| Crystal | Symmetry | System | Functional | Remark | Result |
|---|---|---|---|---|---|
| O3SrTc | - | (110) film, ca. 10 Å thick, in the ordered crystal's own setting | PBEsol | - | calculated E_gap 0.52 eV |
| LaRu | P63/mmc | - | SOGGA | - | calculated E_gap 0.00 eV |
| ordered In0.625Ga0.375As | R3, no. 146 | Pb incorporated on the Ga sublattice (PbGa), 1 out of 6 | r2SCAN | - | a 10.33 angstrom; unit-cell edge length c 12.71 angstrom; average bond length at the dopant site (4 nearest neighbors) 2.845 angstrom; volume change per atom 2.146 % |
| BiGa8Se7 | Aem2, no. 39 | dopants on mutually distant sites | LDA | doubtful: it includes the strain energy of another functional's geometry | defect–defect interaction energy (negative if attractive) -0.021 eV |
| AlLa3O | Cmcm, no. 63 | Y incorporated on the La sublattice (YLa) (15-fold site), 1 out of 18 | AM05 | - | density of states within about 0.4 eV of the Fermi energy 0.863 states/eV per atom |
| CdPb2SnTe4 | P4mm, no. 99 | - | PBEsol | - | formation energy per atom -0.31 eV per atom |
| In4NP3 | Pmm2, no. 25 | neutral P on the In site (PIn) (next to 1 N), 32 atoms/cell | r2SCAN | - | maximum host-atom displacement 0.330 angstrom |
| La3ZnIn2 | P4/mmm | (101) surface, 10.8 Å film | HSE06 | - | work function 3.10 eV |
| Nb6RuIn | Pm-3 | neutral Nb-on-Ru antisite, 32-atom cell, from the pure elements | PBEsol | - | energy of formation 0.71 eV |
| BaC2Mn2(100) surface | I4/mmm, no. 139 | t_film = 8.9 Å | LDA | doubtful: it includes the strain energy of another functional's geometry | surface energy 2.14 J m⁻² |
| Fe4Ni2Pt3 | C2/m, no. 12 | - | r2SCAN | - | density of states within about 0.4 eV of the Fermi energy 0.610 states/eV per atom; spin polarisation in the vicinity of the Fermi level -54.22 %; largest atomic spin magnetic moment 3.130 μB |
| MoPd3(100) surface | I4/mmm, no. 139 | t_film = 3.8 Å | SevenNet-0 (machine-learned potential) | - | surface energy 1.90 J m⁻² |
| chalcopyrite As2GeZn | - | Bi incorporated on the As sublattice (BiAs), 1 out of 16 | LDA | doubtful: it includes the strain energy of another functional's geometry | substitution energy E_sub 0.98 eV |
| CuGe2Pd8 | Immm, no. 71 | - | r2SCAN | - | formation energy per atom -0.33 eV per atom |
| ordered Hf0.375Zr0.625N | P-1, no. 2 | S incorporated on the N sublattice (SN) (site 2 of 4), 1 out of 16 | r2SCAN | - | density of states within about 0.4 eV of the Fermi energy 0.290 states/eV per atom |
| MgV2O6 | C2/c | - | r2SCAN | - | a 10.01 angstrom; b-axis length 8.971 angstrom; unit-cell edge length c 5.790 angstrom |
| AgGa2Pt2(100) surface | P4/mbm, no. 127 | t_film = 7.4 Å | PET-MAD-S 1.6 (machine-learned potential) | - | surface energy 1.43 J m⁻² |
| Br2ClY | C2/m, no. 12 | sheet, 3 ML | HISS | - | calculated E_gap 5.73 eV |
| Au7Mn | I4/mmm, no. 139 | neutral Mn interstitial (Mn_i), 32 atoms/cell | HISS | - | density of states within about 0.4 eV of the Fermi energy 0.237 states/eV per atom; spin polarisation in the vicinity of the Fermi level -1.82 %; total magnetization of the cell 4.448 μB; largest atomic spin magnetic moment 4.553 μB |
| Ba8CuPd3 | R-3m, no. 166 | Li incorporated on the Pd sublattice (LiPd), 1 out of 6 | HSE06 | - | density of states within about 0.4 eV of the Fermi energy 0.743 states/eV per atom |
| CS2Ta2 | - | Nb incorporated on the Ta sublattice (NbTa) in a sheet, 1 out of 14 | r2SCAN | - | density of states within about 0.4 eV of the Fermi energy 0.256 states/eV per atom |
| triclinic CuWO4 | P-1 | Bi substituting for Cu, 1 in 4 | r2SCAN | not the ground state | largest atomic spin magnetic moment 0.531 μB |
| CuLaO3(001) surface | P21/c, no. 14 | t_film = 12.5 Å | r2SCAN+D4 | - | ionization potential (IP) 4.89 eV |
| Rh2NiZn3 | P-3m1 | Al substituting for Zn (next to 1 Ni, 7 Rh and 6 Zn), 1 in 18 | PBEsol | - | density of states within about 0.4 eV of the Fermi energy 0.461 states/eV per atom |